Calculated properties

titanium orthosilicate in C222_1, No. 20
functional: PBE
remark: doubtful
direction-averaged hole mass m_h (harmonic mean): 1.775 m₀

In2SeS, two-dimensional structure, uniaxial strain ε_yy = +1%, y in-plane and ⊥ shortest lattice vector
functional: PBEsol
lateral strain ε_lat (in-plane): -0.279 %

SnSi4C5 in R3m, No. 160, +3.6% biaxial strain parallel to (11-20)
functional: GFN1-xTB (tight binding)
remark: doubtful
CBM effective mass: 0.76 m₀

zinc germanium nitride in R3m, No. 160
functional: PBEsol
shear modulus (VRH average): 77.83 GPa
E_Hill: 201.4 GPa
elastic stiffness coefficient c11: 285.6 GPa
elastic stiffness coefficient c12: 120.6 GPa
elastic stiffness coefficient c13: 83.68 GPa
elastic stiffness coefficient c33: 317.7 GPa

Ga3PAs2 in P6_3mc, No. 186, +1.6% biaxial strain parallel to (10-10)
functional: PET-MAD-S 1.6 (machine-learned potential)
E(ε) − E(0): 5.379 meV/atom
mean in-plane stress σ_∥ (positive = tensile): 2.347 GPa

MgGeO2 in C2/m, No. 12, under 20 GPa pressure
functional: rev-vdW-DF2
V/N: 10.2 Å3/atom

Ni3Ag3Sn2 in P4mm, No. 99, +3% shear, axes [110] and [001]
functional: vdW-DF-cx
DOS within ~0.2 eV of E_F: 0.616 states/eV per atom
E(ε) − E(0): 2.328 meV/atom
shear stress: 1.610 GPa

Ag5SnPbO6 in P312, -2.25% uniaxial strain along [11-20]
functional: RPBE
DOS within ~0.4 eV of E_F: 0.125 states/eV per atom

Ti2SSe3, sheet
functional: rev-vdW-DF2
DOS within ~0.2 eV of E_F: 0.258 states/eV per atom

Ge3HfO8 in C2/m, No. 12
functional: r2SCAN
crystallographic density D_x: 7.190 g cm⁻³
mean nearest-neighbour distance: 1.908 angstrom
lattice constant a: 8.971 angstrom
unit-cell parameter b: 5.971 angstrom
lattice parameter c: 4.523 angstrom
lattice parameter β (conventional cell): 91.06 degrees

Ga6S7 in P2_1/m, No. 11
functional: r2SCAN
direction-averaged hole mass m_h (harmonic mean): 1.397 m₀

FeCoAgPb in F-43m, No. 216
functional: PET-OMat-S (machine-learned potential)
remark: without LO-TO splitting
highest phonon wavenumber at q = 0 (without LO–TO splitting): 147 1/cm

YPdSb in F-43m, No. 216, keeping the YNiSb lattice
functional: GW (G0W0 from PBE)
calculated direct gap E_g,dir: 1.580 eV

BiSbS3, two-dimensional structure
functional: PBE0@PBE
calculated direct gap E_g,dir: 2.037 eV

CoNi2Cu in Cmmm
functional: LDA
calculated energy gap: 0.00 eV

InSnO3Br in Pmmm, +1.6% biaxial strain in the (001) plane
functional: PBEsol
V/N: 16.3 Å3/atom